According to DFT-PBEsol, a cluster of 3 Ti atoms on the clean (100) surface of distorted cubic TaN (lowest-energy flat-lying configuration) (remark: a soft, vacancy-free slab, unlike the real crystal) has a shortest Ti-Ti distance in the cluster of 2.69 Å, a d_min(N_surf) of 1.91 Å, a Bader charge transfer from the cluster to the support (positive when the cluster loses electrons) of 1.78 e, a cluster net spin magnetic moment from Hirshfeld analysis of 0.8 Bohr magnetons and a cluster/support interaction energy with the isolated cluster kept at its adsorbed geometry (positive for attraction) of 10.77 eV.